Calculated properties

MoO2F2* → MoOF2* + O* on Mo(110) precovered with 10.7 CO/nm², 1.12 nm² surface supercell | rev-vdW-DF2 (remark: the layer rearranges into a higher form than its reference, and a lower one may exist) | Mo–O distance in the transition state, breaking bond: 2.56 angstrom | imaginary frequency of the transition state (magnitude, rigid slab): 69 1/cm | net charge on the adsorbate at the saddle point (Bader partitioning): -1.04 e | ZPE correction to E_a,fwd: 0.00 eV
O loss from MoO2Br2* to give MoOBr2* and O* on the Si-terminated (112) facet of tetragonal-phase MoSi2 already carrying 8.1 Cl adatoms per nm², 1.24 nm² surface supercell | rev-vdW-DF2 (remark: the layer has a lower arrangement that the search missed; the surface itself rearranges; the layer rearranges into a higher form than its reference, and a lower one may exist; may include a further rebuilding of the surface) | Mo–O distance in the transition state, breaking bond: 2.35 angstrom | imaginary frequency of the transition state (magnitude, rigid slab): 29 1/cm | net charge on the adsorbate at the saddle point (Bader partitioning): -2.82 e | ZPE correction to E_a,fwd: 0.01 eV